* tetragonal Ti5Si4 (space group P41212): rev-vdW-DF2 closest Si–Si separation 2.434 angstrom, nearest Si–Ti separation 2.461 angstrom, closest Ti–Ti separation 2.830 angstrom
* the Σ43 (335)[1-10] symmetric tilt grain boundary in diamond-cubic Si: r2SCAN (remark: may depend on the cell's size) distance of closest approach between Si atoms 2.29 angstrom
* hexagonal SiC (silicon carbide) (space group P63mc), Si on C's site at the stacking fault (4,1) on (0001), 4H polytype, Zhdanov notation read towards the Si face, charge state 0: r²SCAN (VASP) closest Si–Si contact distance (site nearest the fault plane) 2.143 angstrom, distance of the Si atom from its nominal position when occupying the site nearest the fault plane 0.01 angstrom, shortest silicon–silicon interatomic distance well away from the fault 2.145 angstrom, off-site shift Δr(Si) at a site remote from the fault 0.02 angstrom, defect relaxation volume away from the fault, in the bulk-like region 15.8 Å3
* orthorhombic TiSi2 (titanium disilicide) (space group Fddd), C54 structure, axes b < a < c, in compression along [010], other stresses relaxed: r2SCAN (remark: past the first instability in r2SCAN) smallest silicon–silicon separation at maximum stress between atoms that were neighbours at zero strain 2.48 angstrom, max. Si-Si interatomic distance at max. stress (zero-strain neighbor list) 2.89 angstrom, smallest titanium–silicon separation at maximum stress between atoms that were neighbours at zero strain 2.49 angstrom, length of the longest original Ti–Si bond at the stress maximum 2.87 angstrom
* tetragonal WSi2 (tungsten disilicide) (space group I4/mmm), C11b-type, stress-relaxed (110)[1-11] shear, constant hydrostatic P = 4 GPa, stress and strain referenced to the unsheared crystal at P: r2SCAN smallest silicon–silicon separation at maximum stress between atoms that were neighbours at zero strain 2.52 angstrom, max. Si-Si interatomic distance at max. stress (zero-strain neighbor list) 2.95 angstrom, smallest tungsten–silicon separation at maximum stress between atoms that were neighbours at zero strain 2.52 angstrom, length of the longest original W–Si bond at the stress maximum 2.93 angstrom
* CoSi2 (space group Fm-3m), fluorite-type structure, under a constant hydrostatic pressure of 4 GPa, in tension along [111], other stresses relaxed, stress and strain counted from the hydrostatic state: r2SCAN (remark: the structure may change to another form before the highest stress; past the first instability in r2SCAN) smallest silicon–silicon separation at maximum stress between atoms that were neighbours at zero strain 2.5 angstrom, max. Si-Si interatomic distance at max. stress (zero-strain neighbor list) 3.24 angstrom, smallest cobalt–silicon separation at maximum stress between atoms that were neighbours at zero strain 2.37 angstrom, length of the longest original Co–Si bond at the stress maximum 2.77 angstrom